{"compound": "N dangling bond (backed by three Ga) with S in place of the N near the interface of Al2SiO5 on GaN(0001)", "system": "in the GaN, 1.2 Å away from interface 2 with Al2SiO5, nitrogen face (000-1)", "method": "r2SCAN meta-GGA", "remark": "one site in one model; not checked against measurements", "passivation reaction energy (negative if exothermic) exchanging atoms with orthorhombic S8 and N2 molecules (Fermi level at mid-gap of GaN) [eV]": -1.57}
{"compound": "N dangling bond (backed by three Al) with S in place of the N near the interface of Al2O3 on Al0.25Ga0.75N(0001)", "system": "in the Al0.25Ga0.75N, 1.3 Å away from interface 2 with Al2O3, nitrogen face (000-1)", "method": "r2SCAN meta-GGA", "remark": "one site in one model; not checked against measurements", "passivation reaction energy (negative if exothermic) exchanging atoms with orthorhombic S8 and N2 molecules (Fermi level at mid-gap of Al0.25Ga0.75N) [eV]": -0.86}